Sr₂ZnCuAs₂ (strontium zinc copper arsenide) in P-6m2 was studied in PET-MAD-S 1.6 (machine-learned potential), where its ΔEf equals -0.88 eV atom⁻¹. Within PBEsol, Ti3Mo2Si3C8 in P3m1 is found to have a ΔEf of 0.09 eV atom⁻¹. Within PBEsol, K₂HgSe (potassium mercury selenide) in Fm-3m is found to have a ΔEf of -0.75 eV atom⁻¹. Ca₂HgP₂ (calcium mercury phosphide) in I4/mmm was studied in SOGGA, where its ΔEf equals -0.75 eV atom⁻¹. Ag₃BiSe₄ (silver bismuth selenide) in C2/m was studied in rev-vdW-DF2 (remark: doubtful: it includes the strain energy of another functional's geometry), where its ΔEf equals -0.13 eV atom⁻¹. Within BEEF-vdW, KLuTe₂ (potassium lutetium telluride) in R-3m (remark: doubtful: it includes the strain energy of another functional's geometry) is found to have a ΔEf of -1.32 eV atom⁻¹. Within LDA, CaHgI₂ (calcium mercury iodide) in R-3m is found to have a ΔEf of -1.37 eV atom⁻¹. CdMg₄SSe₄ in Imm2 was studied in r²SCAN+D3(BJ) (remark: doubtful: it includes the strain energy of another functional's geometry), where its ΔEf equals -1.35 eV atom⁻¹. Within WC, Cu5InSb in P4/mmm is found to have a ΔEf of 0.18 eV atom⁻¹. Within optB86b-vdW, intermetallic TiTaW₄ in Cmmm is found to have a ΔEf of -0.09 eV atom⁻¹. Within LDA, Zn₄HgSe₄Te in Imm2 (remark: doubtful: it includes the strain energy of another functional's geometry) is found to have a ΔEf of -0.50 eV atom⁻¹. Within HSE06, intermetallic Ru₂PdAl₃ in Cmmm (remark: doubtful: it includes the strain energy of another functional's geometry) is found to have a ΔEf of -1.04 eV atom⁻¹. Within WC, W5Mo3 in P-4m2 is found to have a ΔEf of 0.10 eV atom⁻¹. Hf₂SnPtS₈ (hafnium tin platinum sulfide) in C2/m was studied in HSE06, where its ΔEf equals -1.03 eV atom⁻¹. Ta3HfC4 in Pmmm was studied in PET-MAD-S 1.6 (machine-learned potential), where its ΔEf equals -0.84 eV atom⁻¹. Within HSE06, Ba₂CuAuO₄ (barium copper gold oxide) in P4/mmm is found to have a ΔEf of -1.52 eV atom⁻¹. intermetallic TiAgAl₂ in P4mm was studied in RPA@r²SCAN, where its ΔEf equals -0.10 eV atom⁻¹. Within MACE-MPA-0 (machine-learned potential), YbPdAg4 in F-43m is found to have a ΔEf of -0.23 eV atom⁻¹. Within PBEsol, intermetallic Ti₂NbAl₅ in Pmm2 is found to have a ΔEf of -0.39 eV atom⁻¹. Within r²SCAN+D3(BJ), Ca₂TaNbO₇ (calcium tantalum niobium oxide) in Cm is found to have a ΔEf of -3.23 eV atom⁻¹. Within r2SCAN, intermetallic TaAu₅ in C2/m is found to have a ΔEf of 0.01 eV atom⁻¹. intermetallic TaTi₂Mo₃ in P4/mmm was studied in HSE06, where its ΔEf equals -0.01 eV atom⁻¹. YAu₃Ge (yttrium gold germanide) in P4mm was studied in PBEsol, where its ΔEf equals -0.50 eV atom⁻¹. intermetallic Sc₂Ru₂Al in Immm was studied in PBEsol, where its ΔEf equals -0.49 eV atom⁻¹. ScPtRhIn in F-43m was studied in r2SCAN, where its ΔEf equals -0.95 eV atom⁻¹. SnMoGe₂ (tin molybdenum germanide) in Pmc2₁ was studied in AM05, where its ΔEf equals 0.26 eV atom⁻¹. CdSrBaB₂O₆ in Cm was studied in SevenNet-0 (machine-learned potential), where its ΔEf equals -2.51 eV atom⁻¹. Within PET-OMat-S (machine-learned potential), intermetallic Ni₃Zn₃Ga in R-3m is found to have a ΔEf of -0.24 eV atom⁻¹. Within PBEsol, NbSe₄ (niobium selenide) in P4/mcc is found to have a ΔEf of -0.59 eV atom⁻¹. Within PBEsol, Na2HgGeSe4 in I-42m is found to have a ΔEf of -0.60 eV atom⁻¹. intermetallic AgNiGaAl in P4mm was studied in SCAN, where its ΔEf equals -0.29 eV atom⁻¹. Within PBEsol, Hf₂Ti₂As (hafnium titanium arsenide) in P-3m1 is found to have a ΔEf of -0.18 eV atom⁻¹.